Calculated properties

Within GW (G₀W₀@PBE), ordered Mg0.5Hg0.5S (space group #160) (+3% biaxial strain in the (0001) plane) is found to have a computed lowest direct bandgap of 1.319 eV.